* LiZnVF6 (#150): r2SCAN+U nearest neighbours (V–F) 1.92 Å, nearest neighbours (Li–F) 1.97 Å, nearest neighbours (Zn–F) 2.00 Å
* C6H7N5O4S (#2): r2SCAN+rVV10 hole mass (at 11° from [110]) 25 m_e